Simulation summary

formula  symmetry  theory  remark  formation energy [eV per atom]
Ag$_{2}$HgSiS$_{4}$  No. 121  optPBE-vdW  -  -0.4
CaNiSn  No. 129  SevenNet-l3i5 (machine-learned potential)  -  -0.5
Al$_{3}$BN$_{2}$P$_{2}$  No. 115  DFT-PBEsol  -  -0.8
V2Ni2GeSi  P4mm  WC  doubtful: it includes the strain energy of another functional's geometry  -0.4
Pb4GeSn3  Cmm2  SevenNet-0 (machine-learned potential)  -  0.2
YAu$_{5}$  No. 189  revTPSS  -  -0.4
NaAgH3  I4/mmm  DFT-r2SCAN  -  0.0
AgHg$_{2}$GaO$_{4}$  No. 121  DFT-r2SCAN  -  -0.8
Bi$_{3}$SbSe$_{3}$Te$_{3}$  No. 160  r2SCAN+D3(BJ)  -  -0.3
MoVC$_{2}$  No. 194  RPA@r2SCAN  -  -0.2
V4C3  Cmmm  vdW-DF-cx  doubtful: it includes the strain energy of another functional's geometry  -0.6
ordered HgSe$_{0.5}$Te$_{0.5}$  No. 26  DFT (LDA)  doubtful: it includes the strain energy of another functional's geometry  -0.2
TiNb$_{2}$V$_{2}$N$_{5}$  No. 156  DFT-r2SCAN  -  -1.3
Mg2Zn3Se4Te  R3m  DFT (LDA)  doubtful: it includes the strain energy of another functional's geometry  -0.8
ordered In$_{0.2}$Ga$_{0.4}$Al$_{0.4}$As  No. 119  DFT-PBEsol  -  -0.3
Ba$_{3}$PCl$_{3}$  No. 221  DFT-r2SCAN  -  -2.3
La$_{2}$PtTe  No. 166  RPA@r2SCAN  -  -1.4
LaCuSb  No. 194  PET-OMat-S (machine-learned potential)  -  -0.8
In2AlN3  Fmm2  DFT-PBEsol  -  -0.2
MgSn  No. 221  vdW-DF3-opt2  -  -0.1
Cs$_{2}$PbZn$_{2}$S$_{4}$  No. 12  rSCAN  doubtful: it includes the strain energy of another functional's geometry  -1.1
InAgCaSi₂  No. 119  MACE-MPA-0 (machine-learned potential)  -  -0.2
CaZrPt2Al  I-4m2  DFT-HSE06  doubtful: it includes the strain energy of another functional's geometry  -1.0
ZrTaSi  No. 139  optB88-vdW  -  -0.7